With r2SCAN, harmonic, we obtain for Ge2Ir3La in #191 a r2SCAN frequency of the highest-lying Γ phonon before the LO-TO correction of 266 1/cm, a largest-magnitude imaginary frequency in the r2SCAN phonon spectrum (shown as negative, 0 if none) of -22 1/cm, a lowest zone-center optical phonon frequency from r2SCAN (imaginary modes shown as negative) of 47 1/cm, a highest phonon frequency calculated with r2SCAN of 299 1/cm and a lowest cell-doubling phonon frequency (r2SCAN, negative if imaginary) of -22 1/cm.

With r2SCAN, harmonic, we obtain for Au2LaPt in #15 a r2SCAN frequency of the highest-lying Γ phonon before the LO-TO correction of 168 1/cm, a largest-magnitude imaginary frequency in the r2SCAN phonon spectrum (shown as negative, 0 if none) of -20 1/cm, a lowest zone-center optical phonon frequency from r2SCAN (imaginary modes shown as negative) of 24 1/cm, a highest phonon frequency calculated with r2SCAN of 168 1/cm and a lowest cell-doubling phonon frequency (r2SCAN, negative if imaginary) of -20 1/cm.

Calculations on β-AuCd with r2SCAN, harmonic yield a r2SCAN frequency of the highest-lying Γ phonon before the LO-TO correction of 113 1/cm, a largest-magnitude imaginary frequency in the r2SCAN phonon spectrum (shown as negative, 0 if none) of -23 1/cm, a lowest zone-center optical phonon frequency from r2SCAN (imaginary modes shown as negative) of 113 1/cm, a highest phonon frequency calculated with r2SCAN of 143 1/cm and a lowest cell-doubling phonon frequency (r2SCAN, negative if imaginary) of -23 1/cm.

Calculations on Li4ThGe2 in P42/mnm with r2SCAN, harmonic yield a r2SCAN frequency of the highest-lying Γ phonon before the LO-TO correction of 439 1/cm, a lowest zone-center optical phonon frequency from r2SCAN (imaginary modes shown as negative) of 62 1/cm, a highest phonon frequency calculated with r2SCAN of 445 1/cm and a lowest cell-doubling phonon frequency (r2SCAN, negative if imaginary) of 25 1/cm.